Calculated properties

Crystal & Case & Functional & Remark & Adsorption energy before reaction (negative if bound) [eV] & Reaction energy (from the separated reactants to the separated products) [eV] & Reaction energy (from the separated reactants to the adsorbed products, before desorption) [eV] & Desorption energy of the gaseous product [eV] \\
\hline
H-terminated Si(111) (one H per surface Si atom) & etch step (*Si)GeHF2 + HF(g) → *SiH + GeHF3(g) (HF breaking the last Ge-Si back bond), simulation cell of 1.15 nm² & r²SCAN+rVV10 & not checked against measurements & -0.37 & -0.07 & -0.25 & 0.18 \\